Computed values

amorphous HfO₂ with 6.7 OH groups/nm², F atom (bonded to Ti, and to Hf of the surface) of intact adsorbed TiF4, surface coverage 0.84 nm⁻² / PBEsol ΔSCF on r2SCAN+rVV10 geometries (remark: not checked against measurements; one small patch, and a learned potential made the glass; partly dissociated, with a bond stretched by over 18%; a bond of the surface opens) / core-level F 1s binding-energy shift (relative to F bonded to Ti in gaseous TiF4): -3.11 eV